{"formula": "β-Si3N4(0001) with 6.0 NH2 and 6.0 NH per nm²", "case": "surface N atom (bonded to 2 Si, and to Al of the adsorbate; 1.4 Å below the adsorbate-free surface's top heavy atom) beside the adsorbed product of the step N-AlEt2* + NH3 → N-AlEt(NH2)* + C2H6 (earlier: AlEt3 monomer binds at N-H and loses Et as C2H6), coverage 0.67 per nm²", "xc": "r2SCAN+rVV10", "remark": "the product may have lower forms", "N-Si bond distance [Å]": 1.70, "surface–adsorbate N–Al bond length [Å]": 1.88}